ordered Hf$_{0.6}$Zr$_{0.4}$S$_{2}$ in P-3m1, No. 164, +1.5% shear deformation between [1-100] and [11-20] / PBE+D3(BJ) / mean NN distance: 2.541 angstrom / shortest S–neighbor distance in the first coordination shell: 2.538 angstrom / largest S–ligand distance in the first coordination shell: 2.557 angstrom
Sn2Ge5Se7 in C2/m, -3% uniaxial strain along [001], other dimensions held / GGA-PBEsol / mean NN distance: 2.747 angstrom / shortest Ge–neighbor distance in the first coordination shell: 2.706 angstrom / largest Ge–ligand distance in the first coordination shell: 2.854 angstrom
AlRh$_{4}$Zr$_{2}$Sb in R-3m, No. 166, (0001) plane strained biaxially by +2%, remaining dimensions unchanged / r²SCAN / mean NN distance: 2.647 angstrom / shortest Sb–neighbor distance in the first coordination shell: 2.934 angstrom / largest Sb–ligand distance in the first coordination shell: 3.278 angstrom
Sn2TiS6, sheet / GGA-PBE / mean NN distance: 2.506 angstrom / thickness between the outermost atoms: 2.887 angstrom / unit-cell edge length a: 6.298 angstrom / mean Ti-site bond distance (CN = 6): 2.484 angstrom